Calculated properties

Within r2SCAN, Sc2InP (R-3m) is found to have an interband part of Im ε(ω) at a photon energy of 0.5 eV of 11, an interband part of Im ε(ω) at a photon energy of 0.75 eV of 12, an interband part of Im ε(ω) at a photon energy of 1 eV of 14, an interband part of Im ε(ω) at a photon energy of 1.25 eV of 19, an interband part of Im ε(ω) at a photon energy of 1.5 eV of 16 and an interband part of Im ε(ω) at a photon energy of 2 eV of 16.
SrAu3In4 (P4/mmm) was studied in r2SCAN, where its interband part of Im ε(ω) at a photon energy of 0.5 eV equals 51, its interband part of Im ε(ω) at a photon energy of 0.75 eV equals 48, its interband part of Im ε(ω) at a photon energy of 1 eV equals 37, its interband part of Im ε(ω) at a photon energy of 1.25 eV equals 28, its interband part of Im ε(ω) at a photon energy of 1.5 eV equals 21 and its interband part of Im ε(ω) at a photon energy of 2 eV equals 18.
Within r2SCAN, GaNi₂Sc₄Ge₄ (C2/m, No. 12) is found to have an interband part of Im ε(ω) at a photon energy of 3 eV of 15 and an interband part of Im ε(ω) at a photon energy of 5 eV of 9.3.
Zn₅Ag₄Hf (P4/mmm, No. 123) was studied in r2SCAN, where its interband part of Im ε(ω) at a photon energy of 0.5 eV equals 93, its interband part of Im ε(ω) at a photon energy of 0.75 eV equals 70, its interband part of Im ε(ω) at a photon energy of 1 eV equals 52, its interband part of Im ε(ω) at a photon energy of 1.25 eV equals 25, its interband part of Im ε(ω) at a photon energy of 1.5 eV equals 15 and its interband part of Im ε(ω) at a photon energy of 2 eV equals 6.7.
Within r2SCAN, Zn₄ZrSc₃ (P4/mmm, No. 123) is found to have an interband part of Im ε(ω) at a photon energy of 3 eV of 14 and an interband part of Im ε(ω) at a photon energy of 5 eV of 5.8.
Within r2SCAN, MgPt6B3 (Cm) is found to have an interband part of Im ε(ω) at a photon energy of 0.5 eV of 57, an interband part of Im ε(ω) at a photon energy of 0.75 eV of 56, an interband part of Im ε(ω) at a photon energy of 1 eV of 53, an interband part of Im ε(ω) at a photon energy of 1.25 eV of 45, an interband part of Im ε(ω) at a photon energy of 1.5 eV of 37 and an interband part of Im ε(ω) at a photon energy of 2 eV of 23.
Rh₂PdMgO₆ (Cmmm, No. 65) was studied in r2SCAN, where its interband part of Im ε(ω) at a photon energy of 3 eV equals 7.7 and its interband part of Im ε(ω) at a photon energy of 5 eV equals 6.9.
Within r2SCAN, In₃Ni₂Mg₄ (C2/m, No. 12) is found to have an interband part of Im ε(ω) at a photon energy of 0.5 eV of 86, an interband part of Im ε(ω) at a photon energy of 0.75 eV of 57, an interband part of Im ε(ω) at a photon energy of 1 eV of 40, an interband part of Im ε(ω) at a photon energy of 1.25 eV of 28, an interband part of Im ε(ω) at a photon energy of 1.5 eV of 22 and an interband part of Im ε(ω) at a photon energy of 2 eV of 20.
IrTa₄C₂ (Cmcm, No. 63) was studied in r2SCAN, where its interband part of Im ε(ω) at a photon energy of 3 eV equals 14 and its interband part of Im ε(ω) at a photon energy of 5 eV equals 13.
Within r2SCAN, AlRuSc (Pnma, No. 62) is found to have an interband part of Im ε(ω) at a photon energy of 3 eV of 17 and an interband part of Im ε(ω) at a photon energy of 5 eV of 7.5.
Within r2SCAN, C15 ZrFe2 (Fd-3m) is found to have an interband part of Im ε(ω) at a photon energy of 0.5 eV of 25, an interband part of Im ε(ω) at a photon energy of 0.75 eV of 27, an interband part of Im ε(ω) at a photon energy of 1 eV of 43, an interband part of Im ε(ω) at a photon energy of 1.25 eV of 36, an interband part of Im ε(ω) at a photon energy of 1.5 eV of 35 and an interband part of Im ε(ω) at a photon energy of 2 eV of 27.
Within r2SCAN, Pd₂Sr₃Ge₃ (Cmcm, No. 63) is found to have an interband part of Im ε(ω) at a photon energy of 3 eV of 7.2 and an interband part of Im ε(ω) at a photon energy of 5 eV of 5.4.
Zn₄AuCa₅ (P4/mmm, No. 123) was studied in r2SCAN, where its interband part of Im ε(ω) at a photon energy of 3 eV equals 6.3 and its interband part of Im ε(ω) at a photon energy of 5 eV equals 4.5.
InAgSc (P-62m, No. 189) was studied in r2SCAN, where its interband part of Im ε(ω) at a photon energy of 3 eV equals 18 and its interband part of Im ε(ω) at a photon energy of 5 eV equals 6.6.
YScRhZn (F-43m) was studied in r2SCAN, where its interband part of Im ε(ω) at a photon energy of 0.5 eV equals 68, its interband part of Im ε(ω) at a photon energy of 0.75 eV equals 50, its interband part of Im ε(ω) at a photon energy of 1 eV equals 19, its interband part of Im ε(ω) at a photon energy of 1.25 eV equals 8.6, its interband part of Im ε(ω) at a photon energy of 1.5 eV equals 5.3 and its interband part of Im ε(ω) at a photon energy of 2 eV equals 8.1.
TlYb₃N (Pm-3m, No. 221) was studied in r2SCAN, where its interband part of Im ε(ω) at a photon energy of 3 eV equals 13 and its interband part of Im ε(ω) at a photon energy of 5 eV equals 5.8.